Computed values

Compound & Space group & Case & Method & Remark & Result \\
\hline
MgAl2GeN4 & I-42m & (100) surface, 11.3 Å film & N12-SX & - & electron affinity 5.53 eV \\
In$_3$SbTe$_2$ & C2/c & - & r2SCAN & - & density 6.795 g/cm³; mean NN distance 3.052 Å; a-axis lattice constant 7.551 Å; cell parameter along the b axis 13.08 Å; c 7.566 Å; angle between the a and c axes of the conventional cell 109.3 ° \\
Ac$_2$SiBr$_2$ & P$\bar{3}$m1 & - & r2SCAN+D3(BJ)-ATM & doubtful & direction-averaged hole mass m$_h$ (harmonic mean) 0.675 m_e \\
InGa$_4$As$_2$Sb$_3$ & I$\bar{4}$m2 & (100) slab, 8.5 Å thick & r2SCAN+rVV10 & - & electron affinity 4.14 eV \\
HfNi2Si2 & I4/mmm & Mn substituting for Si, 1 in 10 & PBEsol+DMFT & - & largest persistent d-electron local moment in the paramagnet 3.117 Bohr magnetons; highest instantaneous on-site magnetic moment of the d electrons 3.379 Bohr magnetons \\
RuIr$_3$ & Pm$\bar{3}$m & iron at the iridium position, 1 out of 24 & r2SCAN & - & a-axis lattice constant 3.823 Å; ⟨d⟩ from the doped site to its 12 NNs 2.700 Å; volume change per atom -0.314 % \\
Ga$_3$AsSb$_2$ & Pmm2 & neutral arsenic-on-antimony antisite defect (site 3 of 3), periodic cell with 24 atoms & HSE06 & - & theoretical widest gap in the density of states around E$_F$ 0.483 eV; theoretical electronic gap between occupied and empty levels 0.483 eV \\
RuCoCu2Al6 & P3m1 & (11-20) surface, 8.2 Å film & WC & - & work function Φ 4.44 eV \\
K$_5$AuI$_4$ & I4/mmm & neutral lithium interstitial defect, vs. pure elements, 30 atoms/cell & optB88-vdW & doubtful: it includes the strain energy of another functional's geometry & formation energy 0.85 eV \\
Sc$_4$C$_3$ & I$\bar{4}$3d & yttrium at the scandium position, 1 out of 32 & rev-vdW-DF2 & doubtful: it includes the strain energy of another functional's geometry & ΔE$_{sub}$ 0.76 eV \\
rhombohedral NaN$_3$ & - & phosphorus at the nitrogen position (4-fold site), 1 out of 39 & B1WC & - & theoretical widest gap in the density of states around E$_F$ 4.086 eV; theoretical electronic gap between occupied and empty levels 4.086 eV \\
Cd$_6$STe$_5$ & C222 & neutral cadmium vacancy (next to 4 Te), vs. pure elements, 24 atoms/cell & mBEEF & doubtful: it includes the strain energy of another functional's geometry & formation energy 2.98 eV \\
NiGeP$_3$ & Cc & - & PBEsol & - & density of states within about 0.2 eV of the Fermi energy 0.304 states/eV per atom; modulus of rigidity (Hill average) 62.50 GPa; E$_{Hill}$ 159.1 GPa; polycrystalline Poisson's ratio ν (Hill average) 0.273; longitudinal sound speed in the polycrystalline material 6.492 km s⁻¹; transverse sound velocity v$_t$ of the polycrystalline aggregate 3.627 km s⁻¹ \\
CsO$_3$Br & R3m & (11$\bar{2}$0) slab, 12.9 Å thick & MACE-MPA-0 (machine-learned potential) & - & surface energy per unit area 0.17 J m-2 \\
HfAuCuIn & - & (110) surface slab, roughly 9 angstroms thick & r2SCAN & - & work function Φ 4.58 eV \\
Ti3TaW4 & Cmm2 & (100) surface, 7.9 Å film & HSE06 & - & theoretical band gap 0.00 eV \\